LC-ωPBE-D3(BJ)/SMD//B3LYP-D4 predicts that the reaction HF + GeH2(OH)(GeH3) → H2O + GeH2F(GeH3) in aqueous solution (purely implicit solvation in pure water, undissociated molecules at 1 M) (remark: checked against only a few measurements; the continuum hydrates HF too weakly) has a Gibbs free energy of reaction at 25 °C of -33.4 kJ mol⁻¹.
r2SCAN-D4/SMD//B3LYP-D4 predicts that the reaction NH3 + SiF(NH2)2(NHSiH3) → SiH3(NH2) + SiF(NH2)3 in aqueous solution (purely implicit solvation in pure water, undissociated molecules at 1 M) (remark: checked against only a few measurements) has a Gibbs free energy of reaction at 25 °C of 8.9 kJ mol⁻¹.
ωB97M-V/C-PCM//B3LYP-D4 gives the aqueous process yielding Si(CH3)(OSiH3)2(OS(O)2(OH)) + SiH3(OH) from Si(CH3)(OSiH3)3 + H2SO4 (purely implicit solvation in pure water, undissociated molecules at 1 M) (remark: checked against only a few measurements) a Gibbs free energy of reaction at 25 °C of 15.3 kJ mol⁻¹.
r2SCAN-D4/SMD//B3LYP-D4 predicts that the aqueous reaction H3PO4 + In(OH)2(OGa(OH)2(H2O))(H2O) → P(O)(OH)2(OGa(OH)2(H2O)) + In(OH)3(H2O) (purely implicit solvation in pure water, undissociated molecules at 1 M) (remark: checked against only a few measurements) has a Gibbs free energy of reaction at 25 °C of 1.8 kJ mol⁻¹.
ωB97M-V/SMD//B3LYP-D4 gives the reaction H2O2 + GeF3(SnH3) → H2O + GeF3(OSnH3) in aqueous solution (purely implicit solvation in pure water, undissociated molecules at 1 M) (remark: checked against only a few measurements) a Gibbs free energy of reaction at 25 °C of -318.7 kJ mol⁻¹ and an electronic reaction energy of -332.5 kJ mol⁻¹.
r2SCAN-D4/SMD//B3LYP-D4 predicts that the aqueous reaction HF + Sc(OH)2(OSc(OH)2(H2O))(H2O) → ScF(OH)2(H2O) + Sc(OH)3(H2O) (undissociated molecules at 1 mol/L in pure water, no explicit solvent) (remark: checked against only a few measurements; the continuum hydrates HF too weakly) has a Gibbs free energy of reaction at 25 °C of -28.5 kJ mol⁻¹.
DLPNO-CCSD(T)/CBS//B3LYP-D4 plus ωB97M-V/SMD solvation predicts that the reaction H2O2 + GeH(OH)2(GeH3) → H2O + GeH(OH)2(OGeH3) in aqueous solution (purely implicit solvation in pure water, undissociated molecules at 1 M) (remark: checked against only a few measurements) has a Gibbs free energy of reaction at 25 °C of -381.3 kJ mol⁻¹.
ωB97M-V/SMD//B3LYP-D4 predicts that the aqueous reaction H3PO4 + [Si(OH)3(OAl(OH)3)]⁻ → [P(O)(OH)2(OAl(OH)3)]⁻ + Si(OH)4 (undissociated molecules at 1 mol/L in pure water, no explicit solvent) (remark: checked against only a few measurements) has a Gibbs free energy of reaction at 25 °C of -31.8 kJ mol⁻¹ and an electronic reaction energy of -31.3 kJ mol⁻¹.
ωB97M-V/SMD//B3LYP-D4 predicts that the reaction H2O + Ge(SiH3)4 → Ge(OH)(SiH3)3 + SiH4 in aqueous solution (purely implicit solvation in pure water, undissociated molecules at 1 M) (remark: checked against only a few measurements) has a Gibbs free energy of reaction at 25 °C of 16.4 kJ mol⁻¹ and an electronic reaction energy of 36.0 kJ mol⁻¹.
ωB97M-V/SMD//B3LYP-D4 predicts that the reaction Si(OH)2(CH3)(NHSiH3) + HF → SiF(OH)2(CH3) + SiH3(NH2) in aqueous solution (purely implicit solvation in pure water, undissociated molecules at 1 M) (remark: checked against only a few measurements; the continuum hydrates HF too weakly) has a Gibbs free energy of reaction at 25 °C of -77.1 kJ mol⁻¹ and an electronic reaction energy of -72.3 kJ mol⁻¹.
PBE0-D3(BJ)/SMD//B3LYP-D4 predicts that the aqueous reaction HF + SiH(OH)2(OSiH3) → SiH3(OH) + SiHF(OH)2 (undissociated molecules at 1 mol/L in pure water, no explicit solvent) (remark: checked against only a few measurements; the continuum hydrates HF too weakly) has a Gibbs free energy of reaction at 25 °C of -29.6 kJ mol⁻¹.
ωB97M-V/C-PCM//B3LYP-D4 gives the reaction H2O2 + SiF2(OH)(OSiH3) → SiF2(OH)(OOH) + SiH3(OH) in aqueous solution (purely implicit solvation in pure water, undissociated molecules at 1 M) (remark: checked against only a few measurements) a Gibbs free energy of reaction at 25 °C of 36.3 kJ mol⁻¹.
ωB97M-V/C-PCM//B3LYP-D4 gives the reaction HF + B(OH)2(NHSiH3) → SiH3(NH2) + BF(OH)2 in aqueous solution (purely implicit solvation in pure water, undissociated molecules at 1 M) (remark: ωB97M-V favors borates' fluorination far too much, to judge by measurements) a Gibbs free energy of reaction at 25 °C of -41.1 kJ mol⁻¹.
ωB97M-V/SMD//B3LYP-D4 predicts that the aqueous reaction HF + H16OSi10 (SMILES O[SiH]1[SiH]2[SiH2][SiH]3[SiH2][SiH]([SiH2]2)[SiH2][SiH]1[SiH2]3) → H17FOSi10 (SMILES O[SiH](F)[SiH]1[SiH2][SiH]2[SiH2][SiH2][SiH2][SiH]([SiH2]2)[SiH2]1) (undissociated molecules at 1 mol/L in pure water, no explicit solvent) (remark: checked against only a few measurements; the continuum hydrates HF too weakly) has a Gibbs free energy of reaction at 25 °C of -93.8 kJ mol⁻¹ and an electronic reaction energy of -127.0 kJ mol⁻¹.
LC-ωPBE-D3(BJ)/SMD//B3LYP-D4 gives the reaction CH3C(O)OOH + GeH(GeH3)(SiH3)2 → CH3COOH + GeH(SiH3)2(OGeH3) in aqueous solution (purely implicit solvation in pure water, undissociated molecules at 1 M) (remark: checked against only a few measurements) a Gibbs free energy of reaction at 25 °C of -332.0 kJ mol⁻¹.
DLPNO-CCSD(T)/CBS//B3LYP-D4 plus ωB97M-V/SMD solvation gives the reaction H2O + [BF(OH)3]⁻ → HF + [B(OH)4]⁻ in aqueous solution (purely implicit solvation in pure water, undissociated molecules at 1 M) (remark: ωB97M-V favors borates' fluorination far too much, to judge by measurements; the continuum hydrates HF too weakly) a Gibbs free energy of reaction at 25 °C of 54.9 kJ mol⁻¹.